According to rev-vdW-DF2, Al(C2H5)Cp adsorbed on Al-terminated Al3Ti(110) has an adsorbate net charge from Bader charge analysis of -0.45 e, a change in work function due to adsorption of one adsorbate per 1.4 nm² of -0.30 eV and a top harmonic vibrational frequency of the adsorbed species of 3134 cm^-1.
According to r²SCAN+rVV10, CoCp2 adsorbed on β-Si3N4(0001) with 6.0 OH and 6.0 NH per nm² (molecular adsorption, coverage 0.67 nm⁻²) (remark: the surface is metastable, as it has a lower form) has a Q_Bader(adsorbate), net of 0.06 e, a vacuum-level change caused by the adsorbate of -0.61 eV and an absolute value of the Hirshfeld magnetic moment on the adsorbate of 0.98 μ_B.
According to r²SCAN+rVV10, adsorbed SiHCl3 on hydroxylated alpha-Al2O3(0001), 15.3 bridging OH/nm² (molecular adsorption, coverage 0.73 nm⁻²) has a Q_Bader(adsorbate), net of 0.01 e and a vacuum-level change caused by the adsorbate of 0.21 eV.
At the rev-vdW-DF2 level, Ni(CH3NC(CH3)NCH2) adsorbed on Ni(111) shows an adsorbate net charge from Bader charge analysis of -0.27 e, a change in work function due to adsorption of one adsorbate per 0.85 nm² of -1.64 eV and a top harmonic vibrational frequency of the adsorbed species of 3060 cm^-1.
At the r²SCAN+rVV10 level, HfI4 adsorbed on a bare Cu2O(111) slab (molecular adsorption, coverage 0.81 nm⁻²) (remark: partly dissociated, with a bond stretched by over 18%; the surface is metastable, as it has a lower form; at best metastable, as a reacted form is lower in r2SCAN+rVV10; a bond of the surface opens) shows a Q_Bader(adsorbate), net of 0.51 e and a vacuum-level change caused by the adsorbate of 0.50 eV.
At the rev-vdW-DF2 level, Rh(C2H4)Cp adsorbed on Al/Rh-terminated RhAl(110) shows an adsorbate net charge from Bader charge analysis of -1.14 e, a change in work function due to adsorption of one adsorbate per 1.01 nm² of -0.95 eV and a top harmonic vibrational frequency of the adsorbed species of 3141 cm^-1.
At the rev-vdW-DF2 level, Rh(CH2CCH2) adsorbate on Si-terminated RhSi(011) with the MnP structure (lattice axes b < a < c) shows an adsorbate net charge from Bader charge analysis of -1.79 e, a change in work function due to adsorption of one adsorbate per 1.58 nm² of -0.20 eV and a top harmonic vibrational frequency of the adsorbed species of 3013 cm^-1.
According to r²SCAN+rVV10, benzene adsorbed on amorphous Si2N2O with 1.7 NH2, 3.4 OH and 3.4 NH per nm² (molecular adsorption, coverage 0.85 nm⁻²) (remark: one small patch, and a learned potential made the glass; the surface is metastable, as it has a lower form) has a Q_Bader(adsorbate), net of 0.02 e and a vacuum-level change caused by the adsorbate of -0.05 eV.
According to rev-vdW-DF2, Si(CH3)2(CHCH2)/Cu(111) has an adsorbate net charge from Bader charge analysis of 0.01 e, a change in work function due to adsorption of one adsorbate per 0.9 nm² of -0.77 eV and a top harmonic vibrational frequency of the adsorbed species of 3084 cm^-1.
At the rev-vdW-DF2 level, CH3CCH3 adsorbed on Al-terminated γ-TiAl(110) shows an adsorbate net charge from Bader charge analysis of -1.37 e, a change in work function due to adsorption of one adsorbate per 1.37 nm² of 0.05 eV and a top harmonic vibrational frequency of the adsorbed species of 2975 cm^-1.
According to rev-vdW-DF2, Ru(CH3C(CH2)CHC(CH2)CH2) adsorbed on Ru(10-15) has an adsorbate net charge from Bader charge analysis of -0.30 e, a change in work function due to adsorption of one adsorbate per 1.35 nm² of -0.60 eV and a top harmonic vibrational frequency of the adsorbed species of 3136 cm^-1.
At the r²SCAN+rVV10 level, H2 adsorbed on a bare MgO(100) slab (molecular adsorption, coverage 0.71 nm⁻²) shows a Q_Bader(adsorbate), net of -0.01 e and a vacuum-level change caused by the adsorbate of -0.05 eV.